At the HISS level, an In-site vacancy near the interface of Al$_{2}$O$_{3}$ atop In-terminated InP(001) (0.2 Å into the InP from interface 1, the upper cation-terminated (001) face of InP against Al2O3, at a site bonded to 3 O + 2 P, Fermi level at the VBM of InP, against tetragonal In) (remark: one site in one model; includes a wider rearrangement of the stack; not converged with the cell's size; a hybrid's energy for a metal is a doubtful reference; not checked against measurements) shows a formation energy (charge -1) of 6.45 eV. According to RPBE//rev-vdW-DF2, SiH2Cl adsorbed on Si-terminated TaSi2(10-12) precovered with 3.9 N(CH3)2 per nm² (1.53 nm² cell) (remark: the same calculation in rev-vdW-DF2 missed its lab check on clean surfaces; the layer rearranges into a higher form than its reference, and a lower one may exist) has a formation energy (against SiH4(g), HCl(g) and H2(g)) of -0.08 eV and a change in adsorption energy from the clean surface (positive if weaker) of 0.91 eV. According to r²SCAN, Ga-vacancy defect near the interface of a pseudomorphically strained Al$_{0.5}$Ga$_{0.5}$N epilayer on GaN(0001) (3.5 Å into the Al0.5Ga0.5N from interface 2, the N face, (000-1), of GaN against Al0.5Ga0.5N, at a site bonded to 4 N, Fermi level at the VBM of GaN, against α-Ga) (remark: one site in one model; not checked against measurements) has a formation energy (charge 0) of 7.43 eV, a formation energy (charge -1) of 8.19 eV, a formation energy (charge -2) of 9.39 eV and a formation energy (charge -3) of 10.93 eV. According to r2SCAN+rVV10//rev-vdW-DF2, atomic H adsorbed on Al/Ni-terminated NiAl(110) precovered with 7.5 CH3 per nm² (0.94 nm² cell) (remark: the same calculation in rev-vdW-DF2 missed its lab check on clean surfaces; the layer rearranges into a lower form than its reference) has a formation energy (against H2(g)) of -0.49 eV and a change in adsorption energy from the clean surface (positive if weaker) of -0.04 eV. At the r²SCAN level, an H interstitial near the interface of fully strained In$_{0.5}$Ga$_{0.5}$P on GaAs(001) (5.3 Å into the In0.5Ga0.5P from interface 1, bonded to 1 P at charge +1, bonded to 1 Ga at charge -1, Fermi level at the VBM of GaAs, against H2 molecules) (remark: one site in one model; its depth differs with its charge; not checked against measurements) shows a formation energy (charge +1) of 0.83 eV and a formation energy (charge -1) of 2.07 eV. At the rev-vdW-DF2 level, SiCl$_{3}$* on PF$_{3}$-precovered Ni-terminated δ-Ni$_{2}$Si(100) (cell axes ordered b < a < c, 2.9 PF$_{3}$ per nm²) (slab cell with a surface area of 1.05 nm²) (remark: this method missed its lab check on clean surfaces) shows a formation energy (against HCl(g), SiH4(g) and H2(g)) of -3.86 eV and a change in adsorption energy from the clean surface (positive if weaker) of 0.10 eV. According to r2SCAN+rVV10//rev-vdW-DF2, SiH$_{3}$ adsorbate on the Si-terminated (011) surface of PtSi (axis setting b < a < c) precovered with 5.1 F atoms per nm² (slab cell with a surface area of 1.58 nm²) (remark: the same calculation in rev-vdW-DF2 missed its lab check on clean surfaces) has a formation energy (against SiH4(g) and H2(g)) of -0.46 eV and a change in adsorption energy from the clean surface (positive if weaker) of 0.59 eV. According to r2SCAN+rVV10//rev-vdW-DF2, Al(Me-amd)Cl adsorbed on Al/Cu-terminated η2-CuAl(001) (axes b < c < a) (Me-amd: N,N'-dimethylacetamidinate) (remark: the same calculation in rev-vdW-DF2 missed its lab check) has a formation energy (against Al(s), CH4(g), NH3(g), HCl(g) and H2(g)) of 0.56 eV. According to RPBE//rev-vdW-DF2, CH3CHOH adsorbed on Ir(111) precovered with 2.5 Me-amd per nm² (1.61 nm² cell, Me-amd: N,N'-dimethylacetamidinate) (remark: the same calculation in rev-vdW-DF2 missed its lab check on clean surfaces) has a formation energy (against CH4(g), H2O(g) and H2(g)) of 2.87 eV. According to HSE06, a carbon vacancy close to the interface between a SiO$_{2}$ overlayer and 4H-SiC(1$\bar{1}$00) (1.2 Å into the 4H-SiC from interface 2, at a site bonded to 4 Si, Fermi level at the VBM of 4H-SiC, against graphite) (remark: one site in one model; the carrier is trapped on other atoms nearby; involves a charge that breaks a bond of the interface's own; not checked against measurements) has a formation energy (charge -2) of 9.99 eV. According to RPBE//rev-vdW-DF2, Al(CH2CHCH2)Cl adsorbed on Al-terminated Ni2Al3(10-11) (remark: the same calculation in rev-vdW-DF2 missed its lab check) has a formation energy (against Al(s), CH4(g), HCl(g) and H2(g)) of 1.32 eV. At the HSE06 level, F on O's site in amorphous Ga-Zn oxide (Ga:Zn = 5:1) (at an O site originally bonded to Ga at 1.84 Å, Ga at 1.88 Å, Ga at 1.90 Å, Fermi level at the conduction band minimum, against ½F2 and ½O2) (remark: a learned potential made the glass; not checked against measurements; one site in one model) shows a formation energy (charge +1) of 0.27 eV. According to rev-vdW-DF2, SiH3SiHSiH3 adsorbed on Ni/Si-terminated NiSi(111) precovered with 1.9 dmap per nm² (1.54 nm² cell, dmap: 1-dimethylamino-2-propoxide) (remark: this method missed its lab check on clean surfaces; the layer has a lower arrangement that the search missed) has a formation energy (against SiH4(g) and H2(g)) of -0.82 eV. According to r²SCAN, an O vacancy near the Al$_{2}$O$_{3}$/In-terminated InAs(001) interface (1.1 Å into the amorphous Al2O3 from interface 2, the lower cation-terminated (001) face of InAs against Al2O3, at a site bonded to 2 Al + 1 In, Fermi level at the VBM of InAs, against O2 molecules) (remark: one site in one model; not checked against measurements) has a formation energy (charge 0) of 4.78 eV. At the r²SCAN level, W on Si's site near the interface of pseudomorphic Si0.75Ge0.25 on Si(001) (2.1 Å into the Si0.75Ge0.25 from interface 1, at a site bonded to 4 Si, Fermi level at the VBM of Si0.75Ge0.25, against bcc W and Si) (remark: one site in one model; not checked against measurements) shows a formation energy (charge 0) of 3.57 eV and a formation energy (charge -1) of 4.09 eV. At the HSE06 level, an O vacancy near the interface of HfO2/SiO2 on Si(001) (model 2) (3.1 Å into the amorphous HfO2 from interface 3, the second interface of SiO2 with HfO2, at a site bonded to 3 Hf, Fermi level at the VBM of Si, against O2 molecules) (remark: one site in one model; not converged with the cell's size; not checked against measurements) shows a formation energy (charge +1) of 4.81 eV. At the r2SCAN+rVV10//rev-vdW-DF2 level, Ta(CH3)2(NH) adsorbed on N-terminated ε-TaN(10-11) (remark: the same calculation in rev-vdW-DF2 missed its lab check) shows a formation energy (against Ta(s), CH4(g), NH3(g) and H2(g)) of -1.92 eV. At the optB88-vdW//rev-vdW-DF2 level, BH2 adsorbed on Rh(111) precovered with 11.9 F per nm² (1.01 nm² cell) (remark: the same calculation in rev-vdW-DF2 missed its lab check on clean surfaces) shows a formation energy (against BH3(g) and H2(g)) of -0.89 eV and a change in adsorption energy from the clean surface (positive if weaker) of 1.22 eV. According to RPBE//rev-vdW-DF2, HCOO adsorbed on Mo(321) precovered with 7.2 Cl per nm² (1.11 nm² cell) (remark: the same calculation in rev-vdW-DF2 missed its lab check on clean surfaces) has a formation energy (against H2O(g), CH4(g) and H2(g)) of 1.93 eV and a change in adsorption energy from the clean surface (positive if weaker) of 1.65 eV. At the HSE06 level, interstitial O near the interface of amorphous HfO2 on amorphous In3GaZn2O8 (1.0 Å into the amorphous HfO2 from interface 1, bonded to 2 Hf + 1 O + 1 Zn at charge +2, bonded to 1 Hf + 1 In + 1 Zn at charge -2, Fermi level at the VBM of amorphous In3GaZn2O8, against O2 molecules) (remark: one site in one model; includes a wider rearrangement of the stack; the defect moves or rebonds away from this site; not converged with the cell's size; not checked against measurements) shows a formation energy (charge +2) of -0.63 eV. At the optB88-vdW//rev-vdW-DF2 level, adsorbed C2 on the Al-terminated ZrAl$_{3}$(110) slab in the D0₂₃ structure (remark: the same calculation in rev-vdW-DF2 missed its lab check) shows a formation energy (against CH4(g) and H2(g)) of 3.60 eV. At the optB88-vdW//rev-vdW-DF2 level, SiHN(CH$_{2}$CH(CH$_{3}$)(O))(CH$_{3}$)$_{2}$ adsorbed at the (111) facet of Ni (remark: the same calculation in rev-vdW-DF2 missed its lab check) shows a formation energy (against CH4(g), H2O(g), NH3(g), SiH4(g) and H2(g)) of 2.23 eV. According to r2SCAN+rVV10//rev-vdW-DF2, CH3N adsorbed on Al/Cu-terminated θ-CuAl2(101) (remark: the same calculation in rev-vdW-DF2 missed its lab check) has a formation energy (against CH4(g), NH3(g) and H2(g)) of 0.39 eV. At the HSE06 level, interstitial O near the interface of amorphous La2O3 on amorphous SiO2 (3.3 Å into the amorphous La2O3 from interface 1, bonded to 3 La + 1 O at charge 0, bonded to 4 La at charge -2, Fermi level at the VBM of amorphous La2O3, against O2 molecules) (remark: one site in one model; the defect moves or rebonds away from this site; not checked against measurements) shows a formation energy (charge -1) of 1.92 eV.